compound; symmetry; case; functional; remark; result
CdSe (cadmium(II) selenide); -; (10-10) film, ~11 Å thick, outermost Se replaced by S; HSE03; -; calculated smallest valence-to-conduction band gap at the same k-point 2.103 eV
CaCl2 (calcium dichloride); Fm-3m; (111) surface plane, d_slab = 15.3 Å; r²SCAN; -; E_vac − E_CBM 2.10 eV
HfTiMoN3; Pm; -; r²SCAN; -; average DOS within approximately ±0.4 eV of the Fermi level 0.281 states/eV per atom
In2CS; R3m; -; LDA; doubtful: it includes the strain energy of another functional's geometry; E_form 0.25 eV/atom